Computed values

With HSE06, we obtain for Cu2InAlSe2S2 (C2) a computed least direct gap of 1.74 eV and a computed band gap with spin-orbit coupling of 1.71 eV.
With HSE06, we obtain for GaN$_{4}$PZn$_{2}$ (I$\bar{4}$, tetragonal) a computed least direct gap of 4.41 eV, a density of 5.62 g/cm³ and an energy above competing phases of 15 meV/atom.
With HSE06, we obtain for As$_{2}$K$_{2}$Si (Ibam, orthorhombic) a computed least direct gap of 2.08 eV.
With HSE06, we obtain for LiNiSnO4 (Imma) a computed least direct gap of 2.55 eV, a density of 5.40 g/cm³ and an energy above competing phases of 40 meV/atom.
Calculations on Al$_{4}$GaSb$_{5}$ (Imm2, orthorhombic) with HSE06 yield a computed least direct gap of 1.85 eV. Experiment gives Al0.8Ga0.2Sb (alloy, F-43m) a band gap of 1.49 eV (300 K, cast ingot, p-type 8.6e17 to 2.8e18 cm-3, optical).
Calculations on Bi$_{4}$Ge$_{5}$IrO$_{18}$ (Pm, monoclinic) with HSE06 yield a computed least direct gap of 2.43 eV.
Calculations on B$_{2}$BeNa$_{2}$O$_{5}$ (C2/c, monoclinic) with HSE06 yield a computed least direct gap of 7.01 eV.
With HSE06, we obtain for InSiSe3 (P-31m) a computed least direct gap of 2.11 eV.